Relaxed structures from a DFT study of these cases:
- a Si vacancy with added 2 H near the interface of pseudomorphic Si0.5Ge0.5 on Si(001)
- a Si vacancy near the interface of pseudomorphic Si0.5Ge0.5 on Si(001)

They can include metastable forms and reference structures, such as a clean host or a free molecule. Learned potentials proposed many of the starting structures, and made any amorphous part.

A periodic cell (Ge60H2Si179), relaxed in r2SCAN:
241
Lattice="12.174 0 0 0 12.174 0 0 0 33.1968" pbc="T T T"
Ge 7.907 0.596 0.702
Si 11.588 1.819 0.688
Si 3.044 3.023 0.743
Si 6.672 4.267 0.685
Ge 10.342 5.474 0.68
Ge 1.831 6.672 0.728
Si 5.463 7.966 0.7
Ge 9.115 9.165 0.713
Ge 0.625 10.313 0.713
Si 4.266 11.572 0.737
Ge 0.023 0.023 2.122
Si 3.652 1.208 2.121
Ge 7.25 2.453 2.118
Ge 10.994 3.63 2.109
Si 2.413 4.818 2.121
Ge 6.072 6.111 2.063
Ge 9.782 7.319 2.139
Si 1.225 8.498 2.134
Si 4.891 9.763 2.106
Si 8.478 10.963 2.135
Si 1.862 0.615 3.521
Si 5.444 1.792 3.524
Ge 9.125 3.044 3.528
Si 0.624 4.26 3.526
Ge 4.228 5.477 3.507
Ge 7.896 6.732 3.533
Si 11.632 7.882 3.525
Ge 3.054 9.15 3.515
Si 6.68 10.364 3.518
Ge 10.316 11.559 3.514
Si 6.078 -0.001 4.905
Ge 1.222 2.429 4.945
Ge 4.861 3.62 4.946
Si 0.02 6.067 4.891
Si 3.645 7.307 4.906
Si 7.284 8.565 4.902
Ge 10.99 9.704 4.91
Si 2.464 11.004 4.909
Ge 9.722 1.213 4.994
Ge 8.494 4.875 4.967
Si 7.848 0.618 6.329
Ge 10.39 5.48 6.347
Ge 1.841 6.662 6.312
Ge 5.471 7.906 6.292
Ge 9.12 9.094 6.324
Ge 0.642 10.42 6.334
Si 4.263 11.596 6.28
Si 11.574 1.817 6.373
Si 3.035 3.056 6.363
Si 6.684 4.221 6.354
Ge 3.653 1.215 7.741
Si 7.261 2.415 7.715
Si 10.988 3.628 7.72
Si 2.462 4.851 7.742
Ge 1.201 8.524 7.734
Ge 4.85 9.778 7.701
Ge 8.548 10.99 7.723
Si 0.006 0.04 7.78
Ge 6.08 6.054 7.75
Si 9.72 7.283 7.754
Si 5.481 1.862 9.138
Ge 9.129 3.016 9.072
Ge 0.627 4.24 9.147
Si 4.243 5.445 9.144
Si 7.921 6.698 9.116
Ge 6.698 10.37 9.146
Si 10.381 11.551 9.136
Si 1.816 0.621 9.157
Ge 11.527 7.904 9.177
Ge 3.031 9.153 9.175
Ge 9.74 1.185 10.545
Si 4.829 3.639 10.522
Ge 8.519 4.874 10.502
Si 10.918 9.756 10.546
Si 2.4 10.999 10.53
Ge 6.107 0.063 10.569
Si 1.258 2.421 10.562
Si 0.041 6.075 10.552
Ge 3.658 7.264 10.574
Ge 7.313 8.499 10.558
Si 3.043 3.057 11.944
Ge 6.668 4.221 11.925
Ge 10.38 5.483 11.928
Si 9.128 9.183 11.947
Ge 0.585 10.367 11.933
Ge 4.212 11.606 11.941
Si 7.937 0.619 11.997
Ge 11.603 1.808 11.967
Si 1.822 6.638 11.963
Si 5.488 7.885 11.956
Si 3.634 1.267 13.33
Si 7.336 2.434 13.35
Ge 9.707 7.333 13.336
Ge 1.217 8.487 13.336
Ge 4.884 9.73 13.327
Si 8.56 10.979 13.344
Ge 10.958 3.654 13.407
Si 2.435 4.85 13.362
Ge 6.056 6.067 13.382
Si 12.159 12.154 13.385
Ge 1.83 0.621 14.74
Ge 5.47 1.863 14.724
Si 7.92 6.634 14.735
Si 9.095 3.057 14.769
Si 0.636 4.274 14.761
Si 4.221 5.46 14.783
Ge 11.54 7.943 14.797
Ge 3.064 9.086 14.789
Ge 6.733 10.38 14.753
Si 10.354 11.552 14.755
Si 6.061 0.045 16.124
Ge 7.339 8.455 16.117
Ge 9.707 1.206 16.154
Ge 1.206 2.46 16.194
Si 4.861 3.675 16.163
Si 8.52 4.862 16.152
Ge 0.025 6.077 16.193
Si 3.675 7.264 16.187
Si 10.943 9.78 16.188
Ge 2.443 10.955 16.203
Si 7.838 0.585 17.538
Si 6.692 4.271 17.523
Si 10.329 5.459 17.549
Si 5.508 7.913 17.537
Si 9.123 9.126 17.543
Si 11.529 1.814 17.576
Si 3.071 3.057 17.562
Si 1.874 6.715 17.581
Si 0.581 10.352 17.579
Si 4.319 11.588 17.551
Si 5.207 9.845 18.837
Si 8.178 10.835 18.839
Si 3.623 1.213 18.916
Si 7.27 2.432 18.897
Si 10.933 3.643 18.925
Si 2.456 4.878 18.93
Si 6.115 6.095 18.909
Si 9.788 7.313 18.904
Si 1.34 8.571 18.932
Si 12.041 12.136 18.939
Si 3.277 9.23 20.241
Si 10.102 11.475 20.244
Si 1.759 0.595 20.263
Si 5.431 1.888 20.285
Si 9.105 3.01 20.275
Si 0.607 4.261 20.269
Si 4.281 5.515 20.283
Si 7.965 6.654 20.274
Si 11.636 7.925 20.267
H 7.012 9.518 20.886
H 6.378 11.2 20.86
Si 9.696 1.175 21.625
Si 1.203 2.432 21.631
Si 8.534 4.835 21.641
Si 0.015 6.089 21.635
Si 3.688 7.354 21.622
Si 10.928 9.728 21.615
Si 2.46 10.971 21.618
Si 6.024 0.156 21.741
Si 4.856 3.699 21.653
Si 7.37 8.374 21.746
Si 7.908 0.634 23.048
Si 11.544 1.806 22.975
Si 3.029 3.054 22.998
Si 6.698 4.266 23.013
Si 10.359 5.471 22.997
Si 1.846 6.719 22.977
Si 5.482 7.889 23.046
Si 0.606 10.35 22.957
Si 4.223 11.603 23.045
Si 9.17 9.096 23.05
Si 1.211 8.532 24.341
Si 0 12.168 24.342
Si 3.628 1.248 24.394
Si 7.306 2.455 24.398
Si 10.955 3.639 24.351
Si 2.435 4.887 24.352
Si 6.087 6.071 24.4
Si 9.763 7.276 24.398
Si 4.874 9.751 24.362
Si 8.517 10.947 24.367
Si 1.804 0.621 25.731
Si 5.471 1.836 25.74
Si 9.139 3.054 25.739
Si 0.607 4.266 25.711
Si 4.253 5.466 25.738
Si 7.921 6.688 25.744
Si 11.585 7.908 25.737
Si 3.038 9.137 25.709
Si 6.694 10.347 25.732
Si 10.35 11.563 25.716
Si 6.084 0.002 27.087
Si 9.743 1.216 27.086
Si 1.209 2.448 27.088
Si 4.864 3.651 27.105
Si 8.528 4.868 27.108
Si 0.008 6.083 27.093
Si 3.644 7.308 27.076
Si 7.304 8.52 27.09
Si 10.957 9.74 27.085
Si 2.431 10.962 27.075
Si 7.911 0.61 28.444
Si 5.471 7.907 28.438
Si 9.129 9.135 28.448
Si 0.611 10.354 28.441
Si 4.255 11.566 28.441
Si 11.564 1.833 28.45
Si 3.037 3.043 28.455
Si 6.696 4.256 28.459
Si 10.354 5.482 28.458
Si 1.831 6.697 28.452
Si 0.012 0.006 29.806
Si 3.647 1.214 29.808
Si 7.3 2.426 29.817
Si 10.959 3.653 29.817
Si 2.441 4.874 29.814
Si 6.078 6.085 29.808
Si 9.732 7.308 29.811
Si 1.217 8.531 29.803
Si 4.865 9.735 29.793
Si 8.519 10.963 29.809
Si 1.835 0.605 31.181
Si 5.465 1.825 31.175
Si 9.129 3.039 31.17
Si 0.62 4.256 31.17
Si 4.261 5.479 31.183
Si 7.899 6.699 31.167
Si 11.562 7.922 31.157
Si 3.048 9.133 31.164
Si 6.683 10.349 31.157
Si 10.356 11.575 31.157
Si 9.766 1.221 32.528
Si 1.236 2.435 32.543
Si 4.847 3.646 32.548
Si 8.484 4.857 32.515
Si 0.005 6.093 32.498
Si 3.667 7.319 32.531
Si 7.277 8.525 32.521
Si 10.955 9.749 32.508
Si 2.471 10.956 32.538
Si 6.056 12.163 32.523

A periodic cell (Ge60H2Si179), relaxed in r2SCAN:
241
Lattice="12.174 0 0 0 12.174 0 0 0 33.1968" pbc="T T T"
Ge 7.904 0.597 0.705
Si 11.586 1.819 0.691
Si 3.042 3.025 0.745
Si 6.672 4.267 0.686
Ge 10.343 5.472 0.683
Ge 1.833 6.673 0.731
Si 5.466 7.965 0.702
Ge 9.114 9.163 0.715
Ge 0.626 10.312 0.714
Si 4.266 11.574 0.738
Ge 0.021 0.021 2.123
Si 3.651 1.209 2.123
Ge 7.247 2.454 2.12
Ge 10.994 3.629 2.112
Si 2.413 4.819 2.124
Ge 6.074 6.11 2.065
Ge 9.783 7.318 2.14
Si 1.227 8.499 2.136
Si 4.891 9.764 2.107
Si 8.478 10.963 2.136
Si 1.86 0.615 3.522
Si 5.442 1.793 3.526
Ge 9.124 3.042 3.529
Si 0.624 4.259 3.529
Ge 4.229 5.478 3.508
Ge 7.898 6.73 3.535
Si 11.633 7.881 3.526
Ge 3.056 9.151 3.517
Si 6.68 10.364 3.518
Ge 10.315 11.557 3.516
Si 6.078 -0.001 4.906
Ge 1.221 2.428 4.947
Ge 4.86 3.621 4.947
Si 0.022 6.067 4.894
Si 3.647 7.308 4.907
Si 7.284 8.564 4.902
Ge 10.989 9.701 4.912
Si 2.465 11.006 4.91
Ge 9.721 1.212 4.995
Ge 8.495 4.873 4.968
Si 7.846 0.617 6.33
Ge 10.391 5.479 6.349
Ge 1.843 6.663 6.314
Ge 5.473 7.905 6.293
Ge 9.119 9.091 6.325
Ge 0.642 10.419 6.334
Si 4.264 11.598 6.281
Si 11.572 1.816 6.375
Si 3.034 3.057 6.365
Si 6.684 4.221 6.354
Ge 3.656 1.217 7.743
Si 7.259 2.416 7.717
Si 10.988 3.626 7.723
Si 2.462 4.852 7.745
Ge 1.204 8.527 7.735
Ge 4.852 9.779 7.701
Ge 8.546 10.989 7.723
Si 0.004 0.038 7.781
Ge 6.084 6.052 7.751
Si 9.719 7.28 7.756
Si 5.481 1.865 9.144
Ge 9.125 3.018 9.074
Ge 0.627 4.24 9.15
Si 4.247 5.442 9.145
Si 7.922 6.693 9.122
Ge 6.699 10.369 9.15
Si 10.376 11.55 9.137
Si 1.817 0.619 9.153
Ge 11.527 7.905 9.172
Ge 3.037 9.153 9.175
Ge 9.733 1.186 10.543
Si 4.833 3.642 10.533
Ge 8.516 4.87 10.514
Si 0.036 6.079 10.549
Si 10.913 9.753 10.545
Si 2.406 11.001 10.528
Ge 6.106 0.064 10.572
Si 1.263 2.416 10.559
Ge 3.665 7.261 10.571
Ge 7.314 8.496 10.56
Si 3.047 3.043 11.948
Ge 6.668 4.221 11.949
Ge 10.376 5.496 11.934
Si 1.826 6.631 11.949
Ge 0.586 10.367 11.918
Ge 4.215 11.607 11.947
Si 7.934 0.623 12.001
Ge 11.6 1.814 11.954
Si 5.492 7.881 11.961
Si 9.125 9.18 11.952
Si 2.425 4.838 13.349
Ge 1.219 8.48 13.307
Ge 4.885 9.726 13.326
Si 8.561 10.981 13.343
Si 3.651 1.263 13.351
Si 7.334 2.426 13.373
Ge 10.968 3.663 13.397
Ge 6.058 6.075 13.405
Ge 9.69 7.336 13.36
Si 12.16 12.16 13.36
Ge 1.818 0.625 14.724
Si 10.365 11.564 14.73
Ge 5.486 1.836 14.778
Si 9.109 3.082 14.759
Si 0.637 4.273 14.767
Si 4.206 5.428 14.769
Si 7.904 6.661 14.79
Ge 11.556 7.938 14.776
Ge 3.053 9.072 14.764
Ge 6.734 10.378 14.75
Ge 9.755 1.241 16.118
Si 3.62 7.222 16.146
Si 10.966 9.784 16.143
Si 6.095 -0.001 16.183
Ge 1.238 2.465 16.198
Si 4.872 3.675 16.188
Si 8.507 4.86 16.176
Ge 12.166 6.069 16.197
Ge 7.305 8.499 16.18
Ge 2.428 10.95 16.161
Si 7.925 0.64 17.51
Si 5.414 7.845 17.498
Si 9.183 9.145 17.514
Si 4.27 11.562 17.53
Si 11.563 1.844 17.571
Si 3.101 3.037 17.59
Si 6.691 4.269 17.57
Si 10.297 5.476 17.576
Si 1.837 6.684 17.578
Si 0.583 10.355 17.555
Si 4.72 9.651 18.807
Si 8.667 11.022 18.814
Si 0.036 0.023 18.919
Si 3.709 1.184 18.939
Si 7.306 2.417 18.925
Si 10.938 3.663 18.933
Si 2.45 4.856 18.938
Si 6.077 6.107 18.936
Si 9.701 7.338 18.926
Si 1.17 8.511 18.912
H 5.878 9.946 19.676
H 7.538 10.638 19.685
Si 1.863 0.6 20.281
Si 5.578 1.594 20.319
Si 9.098 3.115 20.292
Si 0.606 4.261 20.284
Si 4.287 5.408 20.301
Si 7.818 6.943 20.305
Si 11.531 7.919 20.285
Si 2.989 9.086 20.275
Si 10.391 11.622 20.279
Si 9.721 1.262 21.648
Si 1.224 2.426 21.638
Si 4.919 3.525 21.634
Si 8.471 5.006 21.622
Si 12.167 6.095 21.642
Si 3.661 7.269 21.644
Si 10.942 9.767 21.642
Si 2.446 10.934 21.647
Si 7.182 8.869 21.724
Si 6.208 11.832 21.726
Si 7.93 0.579 23.028
Si 11.563 1.835 23.002
Si 3.059 3.022 22.995
Si 6.697 4.266 22.992
Si 10.327 5.504 22.993
Si 1.825 6.692 23.004
Si 5.455 7.949 23.022
Si 9.114 9.185 23.024
Si 0.605 10.351 23.004
Si 4.275 11.519 23.024
Si -0.001 0.006 24.367
Si 3.662 1.202 24.36
Si 7.311 2.437 24.356
Si 10.948 3.668 24.352
Si 2.441 4.859 24.353
Si 6.08 6.093 24.355
Si 9.725 7.324 24.36
Si 1.21 8.521 24.366
Si 4.829 9.723 24.426
Si 8.559 10.978 24.43
Si 1.83 0.609 25.722
Si 5.484 1.827 25.717
Si 9.135 3.041 25.723
Si 0.606 4.267 25.713
Si 4.255 5.482 25.72
Si 7.906 6.698 25.72
Si 11.555 7.921 25.725
Si 6.693 10.347 25.737
Si 3.01 9.123 25.764
Si 10.376 11.578 25.77
Si 6.086 0.004 27.088
Si 9.747 1.232 27.107
Si 1.217 2.443 27.078
Si 4.871 3.653 27.078
Si 8.52 4.868 27.081
Si 12.171 6.09 27.083
Si 3.638 7.293 27.097
Si 7.3 8.519 27.092
Si 10.965 9.738 27.11
Si 2.421 10.965 27.1
Si 7.91 0.612 28.45
Si 3.044 3.05 28.441
Si 6.695 4.257 28.445
Si 10.346 5.477 28.444
Si 5.471 7.905 28.444
Si 4.257 11.57 28.446
Si 11.576 1.837 28.457
Si 1.817 6.694 28.458
Si 9.125 9.13 28.454
Si 0.611 10.354 28.467
Si 0.007 0.009 29.819
Si 3.647 1.222 29.805
Si 7.298 2.432 29.814
Si 10.961 3.658 29.815
Si 2.436 4.87 29.812
Si 6.079 6.08 29.806
Si 9.731 7.301 29.808
Si 1.221 8.528 29.817
Si 4.866 9.736 29.796
Si 8.518 10.962 29.812
Si 1.836 0.609 31.183
Si 5.463 1.83 31.175
Si 9.13 3.039 31.167
Si 0.619 4.256 31.173
Si 4.259 5.479 31.18
Si 7.899 6.694 31.167
Si 11.56 7.917 31.16
Si 3.052 9.133 31.172
Si 6.683 10.349 31.161
Si 10.351 11.575 31.164
Si 9.762 1.223 32.532
Si 1.234 2.435 32.547
Si 4.845 3.648 32.549
Si 8.486 4.855 32.516
Si 0.007 6.092 32.502
Si 3.67 7.317 32.534
Si 7.279 8.523 32.521
Si 10.954 9.747 32.51
Si 2.472 10.959 32.54
Si 6.054 12.165 32.523

A periodic cell (Ge60H2Si179), relaxed in r2SCAN:
241
Lattice="12.174 0 0 0 12.174 0 0 0 33.1968" pbc="T T T"
Ge 7.9 0.587 0.701
Si 11.581 1.809 0.684
Si 3.036 3.015 0.739
Si 6.668 4.258 0.682
Ge 10.338 5.463 0.675
Ge 1.824 6.663 0.722
Si 5.456 7.956 0.695
Ge 9.107 9.153 0.708
Ge 0.615 10.299 0.705
Si 4.257 11.563 0.734
Ge 0.02 0.014 2.118
Si 3.649 1.203 2.12
Ge 7.248 2.448 2.118
Ge 10.993 3.623 2.107
Si 2.41 4.813 2.119
Ge 6.071 6.105 2.061
Ge 9.783 7.313 2.136
Si 1.223 8.492 2.131
Si 4.888 9.758 2.104
Si 8.477 10.956 2.134
Si 1.858 0.615 3.521
Si 5.442 1.794 3.525
Ge 9.125 3.044 3.529
Si 0.622 4.26 3.528
Ge 4.226 5.478 3.506
Ge 7.896 6.732 3.533
Si 11.632 7.883 3.526
Ge 3.052 9.151 3.515
Si 6.678 10.365 3.518
Ge 10.314 11.559 3.516
Si 6.083 0.004 4.908
Ge 1.224 2.433 4.949
Ge 4.863 3.625 4.949
Si 0.024 6.071 4.896
Si 3.648 7.311 4.906
Si 7.288 8.569 4.903
Ge 10.996 9.709 4.915
Si 2.468 11.01 4.912
Ge 9.727 1.218 4.999
Ge 8.499 4.878 4.97
Si 7.852 0.628 6.336
Ge 1.845 6.673 6.317
Ge 5.475 7.916 6.293
Ge 9.124 9.103 6.329
Ge 0.648 10.435 6.342
Si 4.268 11.61 6.285
Si 11.577 1.829 6.383
Si 3.037 3.069 6.37
Si 6.688 4.231 6.357
Ge 10.395 5.49 6.354
Si 7.269 2.43 7.724
Si 10.996 3.643 7.734
Ge 1.212 8.542 7.74
Ge 4.861 9.793 7.704
Ge 8.559 11.003 7.73
Si 0.018 0.059 7.795
Ge 3.665 1.233 7.75
Si 2.467 4.867 7.753
Ge 6.089 6.067 7.753
Si 9.727 7.295 7.763
Ge 9.134 3.038 9.087
Si 7.926 6.715 9.124
Si 10.391 11.569 9.149
Si 1.831 0.651 9.173
Si 5.49 1.887 9.154
Ge 0.633 4.265 9.166
Si 4.254 5.465 9.151
Ge 11.537 7.927 9.183
Ge 3.044 9.176 9.18
Ge 6.708 10.39 9.153
Si 4.845 3.669 10.543
Ge 8.52 4.898 10.52
Si 2.42 11.025 10.539
Ge 6.12 0.085 10.578
Ge 9.751 1.207 10.557
Si 1.284 2.455 10.587
Si 0.047 6.109 10.569
Ge 3.679 7.289 10.578
Ge 7.327 8.521 10.565
Si 10.932 9.776 10.562
Ge 10.374 5.535 11.943
Ge 0.608 10.391 11.941
Si 7.946 0.649 12.011
Ge 11.619 1.837 11.972
Si 3.071 3.098 11.982
Ge 6.674 4.255 11.962
Si 1.846 6.666 11.967
Si 5.506 7.916 11.969
Si 9.136 9.212 11.961
Ge 4.229 11.633 11.957
Ge 1.257 8.511 13.34
Ge 4.908 9.759 13.344
Si 0.007 0.008 13.386
Si 3.664 1.293 13.355
Si 7.344 2.457 13.377
Ge 10.975 3.701 13.393
Si 2.47 4.912 13.398
Ge 6.073 6.119 13.42
Ge 9.697 7.378 13.377
Si 8.572 11.01 13.359
Ge 1.849 0.647 14.748
Si 10.377 11.587 14.748
Ge 5.491 1.873 14.778
Si 9.119 3.115 14.758
Si 0.649 4.316 14.751
Si 7.907 6.712 14.813
Ge 11.577 7.968 14.783
Ge 3.098 9.109 14.811
Ge 6.748 10.416 14.778
Si 4.251 5.546 14.85
Ge 9.751 1.271 16.121
Si 6.091 0.043 16.197
Ge 1.222 2.505 16.172
Si 4.877 3.719 16.177
Si 8.527 4.901 16.167
Ge 0.038 6.104 16.194
Ge 7.318 8.547 16.229
Si 10.996 9.805 16.157
Ge 2.474 10.98 16.207
Si 3.732 7.366 16.302
Si 7.92 0.668 17.514
Si 3.063 3.121 17.546
Si 6.695 4.321 17.54
Si 9.22 9.149 17.528
Si 11.568 1.856 17.56
Si 10.341 5.482 17.556
Si 1.873 6.745 17.593
Si 0.613 10.378 17.564
Si 4.302 11.632 17.607
Si 5.522 8.102 17.762
Si 8.658 11.026 18.799
Si 0.024 0.031 18.911
Si 3.631 1.298 18.89
Si 7.287 2.469 18.899
Si 10.944 3.661 18.923
Si 2.441 4.905 18.937
Si 6.095 6.136 18.942
Si 9.765 7.317 18.919
Si 1.231 8.559 18.931
Si 4.926 10.025 19.198
H 7.502 10.631 19.628
Si 1.837 0.625 20.273
Si 5.457 1.819 20.25
Si 9.123 3.013 20.27
Si 0.604 4.262 20.275
Si 4.271 5.483 20.293
Si 7.952 6.642 20.287
Si 11.586 7.903 20.288
Si 3.042 9.177 20.32
Si 10.394 11.567 20.265
H 6.928 9.501 20.918
Si 5.892 11.966 21.366
Si 9.691 1.17 21.619
Si 1.183 2.425 21.634
Si 4.853 3.634 21.639
Si 8.528 4.818 21.645
Si 12.17 6.072 21.648
Si 3.643 7.307 21.646
Si 10.928 9.715 21.632
Si 2.356 10.96 21.671
Si 7.334 8.353 21.753
Si 7.786 0.434 22.812
Si 11.521 1.794 22.988
Si 3.018 3.021 22.991
Si 6.684 4.211 22.993
Si 10.345 5.443 23.005
Si 1.82 6.68 23.003
Si 5.454 7.843 23.045
Si 9.147 9.072 23.035
Si 0.55 10.33 23.017
Si 4.222 11.531 22.964
Si 3.631 1.187 24.34
Si 7.259 2.307 24.258
Si 4.85 9.714 24.346
Si 8.478 10.92 24.321
Si 10.937 3.613 24.359
Si 2.418 4.844 24.36
Si 6.067 6.018 24.387
Si 9.748 7.253 24.385
Si 1.196 8.502 24.362
Si 12.131 12.158 24.365
Si 1.804 0.581 25.706
Si 5.462 1.781 25.692
Si 9.082 2.964 25.661
Si 0.59 4.231 25.718
Si 4.238 5.43 25.735
Si 7.9 6.653 25.724
Si 11.562 7.879 25.738
Si 3.028 9.108 25.712
Si 6.673 10.312 25.708
Si 10.298 11.544 25.704
Si 9.711 1.188 27.075
Si 1.206 2.408 27.075
Si 4.859 3.602 27.076
Si 8.496 4.801 27.052
Si 12.165 6.053 27.091
Si 3.634 7.276 27.073
Si 7.286 8.488 27.073
Si 10.926 9.719 27.07
Si 2.416 10.934 27.07
Si 6.068 12.14 27.068
Si 7.886 0.582 28.437
Si 11.549 1.801 28.43
Si 3.033 3.011 28.439
Si 6.681 4.221 28.438
Si 10.323 5.431 28.424
Si 1.816 6.673 28.445
Si 5.46 7.881 28.431
Si 9.107 9.105 28.438
Si 0.588 10.332 28.426
Si 4.242 11.541 28.432
Si 3.639 1.19 29.802
Si 7.286 2.402 29.809
Si 10.949 3.623 29.8
Si 2.435 4.847 29.8
Si 6.07 6.056 29.793
Si 9.713 7.268 29.785
Si 1.202 8.511 29.792
Si 4.854 9.712 29.785
Si 8.504 10.937 29.801
Si 12.17 12.157 29.796
Si 11.544 7.894 31.138
Si 10.341 11.554 31.149
Si 1.822 0.587 31.172
Si 5.454 1.809 31.172
Si 9.12 3.016 31.16
Si 0.61 4.235 31.155
Si 4.253 5.46 31.173
Si 7.887 6.675 31.157
Si 3.034 9.117 31.156
Si 6.67 10.33 31.154
Si 9.759 1.204 32.523
Si 1.229 2.42 32.535
Si 4.841 3.633 32.545
Si 8.48 4.839 32.508
Si -0.001 6.075 32.487
Si 3.66 7.304 32.522
Si 7.27 8.507 32.514
Si 10.944 9.727 32.495
Si 2.462 10.942 32.532
Si 6.048 12.148 32.52
